Computed values

GaLuGe [Imma] by PBE -> V/N 19.8 Å³/atom
Zn6S5Se [P3m1] by PBEsol -> V/N 19.8 Å³/atom